With MACE-MPA-0 (machine-learned potential), we obtain for the (10-10) surface of YNi2Ge [#194] (10.5 Å thick film) a surface formation energy of 1.72 J m-2.

Calculations on neutral Vac_Si in Tl2HgSiSe4 [#121] (32-atom host supercell, chemical potentials taken from the elemental phases) with hybrid DFT (HSE06) (remark: doubtful: it includes the strain energy of another functional's geometry) yield a defect formation enthalpy ΔHf of 3.47 eV.

With DFT (LDA), we obtain for the (100) surface of Rb4GaI5 [#79] (11.2 Å thick film) a conduction band minimum below the vacuum level of 1.66 eV.

With DFT (LDA), we obtain for the (100) surface of theta-alumina [#12] (11.5 Å thick film) a conduction band minimum below the vacuum level of 2.56 eV. As measured, Al2O3 (phase not stated) has an electron affinity of 1.92 eV.

With DFT (PBEsol), we obtain for TiV5Sn2O2 [Amm2] a volume of 13.6 Å^3/atom.

With hybrid DFT (HSE06), we obtain for neutral Vac_Zn (next to 2 S and 2 Se) in ordered Cd0.25Zn0.75S0.75Se0.25 [#28] (32-atom supercell) a calculated gap between the highest occupied and lowest unoccupied levels of 0.000 eV.

Calculations on TiRhPtPd [#2] with DFT (PBEsol) yield a Debye temperature (elastic) of 417.4 K.

Calculations on the (110) surface of ScZrRuIr [#216] (9.1 Å thick film) with DFT (r2SCAN) (remark: doubtful) yield a D(E) averaged from about 0.2 eV below to about 0.2 eV above EF of 0.652 states/eV per atom.

With DFT (LDA), we obtain for neutral Pb_Fe (site 2 of 2) in PbFe2P4O14 [#2] (42-atom host supercell, chemical potentials taken from the elemental phases) (remark: not the ground state; doubtful: it includes the strain energy of another functional's geometry) a defect formation enthalpy ΔHf of 1.58 eV.

Calculations on Al_Sn in Pd9NiSn2 [#123] (1-in-4 replacement) with DFT (r2SCAN) (remark: doubtful: it includes the strain energy of another functional's geometry) yield a substitution energy E_sub of -0.75 eV.

With DFT (r2SCAN), we obtain for Ge_In in LaZnIn [#186] (1-in-8 replacement) a lattice parameter a of 4.734 Å, a lattice constant c of 7.864 Å, a doped-site bond distance d_avg, averaged over the 3 nearest neighbours of 2.755 Å and a change in cell volume per atom of -1.412 %.

With DFT (PBEsol), we obtain for ZrAuGaSn [#47] a D(E) averaged from about 0.4 eV below to about 0.4 eV above EF of 0.441 states/eV per atom.

Calculations on CaZr4Zn5 [P4/mmm] with DFT (LDA) yield a D(E) averaged from about 0.2 eV below to about 0.2 eV above EF of 0.511 states/eV per atom.

With r²SCAN+rVV10, we obtain for the (100) surface of Ru2Ir3Co2 [#12] (13.0 Å thick film) a surface formation energy of 2.94 J m-2.

With DFT (r2SCAN), we obtain for Ag3PtCu2Al10 [#38] an average distance from Pt to its 12 nearest neighbors of 2.817 Å.

Calculations on ZrPtGa2 [#62] with DFT (PBEsol) yield a lowest zone-center optical phonon frequency (negative if imaginary) of 60.50 cm-1.